First-principles data

When n-type carriers in GaNaK₂As₂ in Ibam, no. 72 is calculated with HSE06 + SOC, the Seebeck coefficient at 900 K (doping 1e+18 per cm³) is -574 μV/K, the Seebeck coefficient at 900 K (doping 1e+19 per cm³) is -387 μV/K, the Seebeck coefficient at 900 K (doping 1e+20 per cm³) is -246 μV/K and the Seebeck coefficient at 900 K (doping 1e+21 per cm³) is -133 μV/K. When p-type transport in silica in P6₃22, no. 182 is calculated with HSE06 + SOC, the Seebeck coefficient at 900 K (doping 1e+18 per cm³) is 827 μV/K, the Seebeck coefficient at 900 K (doping 1e+19 per cm³) is 629 μV/K, the Seebeck coefficient at 900 K (doping 1e+20 per cm³) is 430 μV/K and the Seebeck coefficient at 900 K (doping 1e+21 per cm³) is 233 μV/K. We ran r2SCAN + SOC on electrons in C2H3CuN4 in P21/c and found that its Seebeck coefficient at 900 K (doping 1e+18 per cm³) is -723 μV/K, its Seebeck coefficient at 900 K (doping 1e+19 per cm³) is -525 μV/K, its Seebeck coefficient at 900 K (doping 1e+20 per cm³) is -327 μV/K and its Seebeck coefficient at 900 K (doping 1e+21 per cm³) is -135 μV/K. When p-type transport in SnGa₄O₇ in Pmn2₁, no. 31 is calculated with r2SCAN + SOC, the Seebeck coefficient at 900 K (doping 1e+18 per cm³) is 790 μV/K, the Seebeck coefficient at 900 K (doping 1e+19 per cm³) is 592 μV/K, the Seebeck coefficient at 900 K (doping 1e+20 per cm³) is 394 μV/K and the Seebeck coefficient at 900 K (doping 1e+21 per cm³) is 196 μV/K.